DFT results

RbFeF₄ (C2/c, #15) was studied in r2SCAN+U, where its formation energy equals -2.83 eV/atom.
TmCoIn₅ (P4/mmm, #123) was studied in DFT-PBE, where its formation energy equals -0.22 eV/atom.
Within r2SCAN+rVV10, Tl₂NiVCl₆ (Fm3̄m, #225) is found to have a formation energy of -1.32 eV/atom.
BaVCoAs₂ (P4/nmm, #129) was studied in DFT-r2SCAN, where its formation energy equals -0.76 eV/atom.
clinopyroxene MgGeO₃ was studied in DFT-r2SCAN, where its formation energy equals -2.35 eV/atom. When MgGeO3 (phase not stated) is measured, the formation enthalpy is -1208.3 kJ/mol (298 K).
La₃Mn₂Si₂H₅ (I4/mmm, #139) was studied in DFT-r2SCAN, where its formation energy equals -0.69 eV/atom.
Within DFT-PBE, NaAlTe₂ (I4/mcm, #140) is found to have a formation energy of -0.68 eV/atom.
LiBaVO₄ (P6₃, #173) was studied in r2SCAN+rVV10, where its formation energy equals -2.91 eV/atom.
RbTl2I3 (Fmmm) was studied in DFT-PBE, where its formation energy equals -0.91 eV/atom.
Within r2SCAN+rVV10, Li2MnCl4 (C2/m) is found to have a formation energy of -1.90 eV/atom.
Ba(OH)₂·H₂O (Pm, #6) was studied in r2SCAN+rVV10, where its formation energy equals -1.63 eV/atom. Experiment gives Ba(OH)2(H2O) (phase not stated) a formation enthalpy of -299 kcal/mol (298 K).
CoMn₂O₆ (C2/m, #12) was studied in r2SCAN+U, where its formation energy equals -1.50 eV/atom.
Within DFT-r2SCAN, Sr3N2Te (P4/mmm) is found to have a formation energy of -1.02 eV/atom.
Within DFT-r2SCAN, Ni3Bi2Se2 (C2/m) is found to have a formation energy of -0.23 eV/atom.
Within r2SCAN+rVV10, Hg₂CdZnTe₄ (I4̄2m, #121) is found to have a formation energy of -0.34 eV/atom.
TiO₂ (P6₂22, #180) was studied in DFT-HSE06, where its formation energy equals -3.14 eV/atom. Measurements on TiO2 (rutile, P42/mnm) find a formation enthalpy of -945 kJ/mol (298 K).
Within r2SCAN+U, Sr₃MnTiO₇ (I4mm, #107) is found to have a formation energy of -3.03 eV/atom.
BaCrRuH₆ (Cc, #9) was studied in DFT-r2SCAN, where its formation energy equals -0.30 eV/atom.
Li₂In₃ (P4/m, #83) was studied in DFT-r2SCAN, where its formation energy equals -0.28 eV/atom.
monoclinic BaBiO₃ (C2/m, #12) was studied in DFT-HSE06, where its formation energy equals -1.78 eV/atom.
BaMgF4 (Cmc21) was studied in DFT-HSE06, where its formation energy equals -3.87 eV/atom.
Within r2SCAN+rVV10, CsInTe₂ (I4/mcm, #140) is found to have a formation energy of -0.92 eV/atom.
Cu₂Se (R3̄m, #166) was studied in r2SCAN+rVV10, where its formation energy equals -0.09 eV/atom. Experimentally, Cu2Se (phase not stated) has a formation enthalpy of -59.4 kJ/mol (298 K).
CdIn₂Se₄ (I4̄2m, #121) was studied in HSEsol, where its formation energy equals -0.69 eV/atom.